Computed values

Task: estimate the r2SCAN+rVV10 result for HfMg<sub>2</sub>Te<sub>4</sub> in Cmmm.
Answer: net spin moment 0.00 Bohr magnetons per atom

Q: What does r2SCAN+rVV10 give for GaKTe<sub>2</sub> in C2/c?
A: The net spin moment is 0.00 Bohr magnetons per atom.

Task: estimate the HSE06 result for NaLiCuPO4 in P32.
Answer: net spin moment 0.00 Bohr magnetons per atom

Task: estimate the revTPSS result for AuIn<sub>3</sub>NaPb in Cmcm.
Answer: net spin moment 0.00 Bohr magnetons per atom